amorphous indium-gallium oxide (2:1 In:Ga), In atom (bonded to 5 O and 1 H; to 6 O without the defect; 2.20 Å from the defect) at an O vacancy holding one H (charge -1; as H on metal; the missing O was bonded to 1 In and 2 Ga; nearest metals Ga at 1.8 Å, Ga at 2.0 Å, In at 2.4 Å, Ga at 2.8 Å and In at 3.1 Å)
functional: LAK on r²SCAN geometries
remark: such values missed their lab check, which had only other elements; a learned potential made the glass; it may ionize in a larger cell; metals trap two of the electrons, and in HSE06 such forms are almost never as stable as charge +1
C_Q(¹¹⁵In): 139 MHz

amorphous gallium-zinc oxide (1:5 Ga:Zn), O atom (bonded to 4 Zn; 3.08 Å from the defect) at an O vacancy (charge 0; the missing O was bonded to 1 Ga and 3 Zn; nearest metals Zn at 1.5 Å, Zn at 1.6 Å, Zn at 1.6 Å, Ga at 2.6 Å and Zn at 3.2 Å)
functional: LAK on r²SCAN geometries
remark: such values missed their lab check; a learned potential made the glass
oxygen-17 quadrupolar coupling C_Q: -1.73 MHz

gas-phase ligand exchange Rh(Me-amd)(CO)2 + Si2H6 → RhH(CO)2 + CH3NC(CH3)N(CH3)SiH2SiH3, Me-amd: N,N'-dimethylacetamidinate
functional: PW6B95-D3(BJ)//ωB97X-D3(BJ)
remark: not checked against measurements; the saddle lies below the separated products
enthalpy of activation at 298 K (singlet pathway, from separated reactants): 36.2 kJ/mol

Si$_2$H$_6$* → SiH$_3$SiH$_2$* + H* on Cl-precovered, Si-terminated tetragonal MoSi$_2$(112) (8.1 Cl/nm²), surface cell area 1.24 nm²
functional: r²SCAN+rVV10//rev-vdW-DF2
remark: the same calculation in rev-vdW-DF2 missed its lab check on clean surfaces' barriers; the layer has a lower arrangement that the search missed; the saddle has no imaginary mode on a rigid slab; the surface itself rearranges; the layer rearranges into a higher form than its reference, and a lower one may exist; may include a further rebuilding of the surface
transition-state energy relative to the gas-phase reactant: 0.41 eV
E$_{TS}$(covered) − E$_{TS}$(clean), both relative to the gas phase: 0.37 eV